Calculated properties

Mg₃HfRh₈ (P3m1, #156) was studied in vdW-DF, where its DOS within ~0.4 eV of E_F equals 0.725 states/eV per atom.
Within GGA-PBEsol, ordered Mg₀.₅Zn₀.₅O (Cm, #8) (remark: doubtful) is found to have a directionally averaged hole effective mass (harmonic mean) of 0.891 mₑ.
Within GGA-PBEsol, Ti₃Co₂Ga₃ (P6̄2m, #189) is found to have a DOS within ~0.2 eV of E_F of 0.544 states/eV per atom.
Ba₂Ag₄InPb₃ (P4̄m2, #115) was studied in MS-B86bl, where its DOS within ~0.2 eV of E_F equals 0.504 states/eV per atom.